Crystal; Space group; Method; Remark; Mg3ZnS4–Mg3CdS4 mixing energy (C2/m endmembers as reference) [meV atom⁻¹]
triclinic CdZnMg6S8; No. 2; optB88-vdW; doubtful: it includes the strain energy of another functional's geometry; 3.818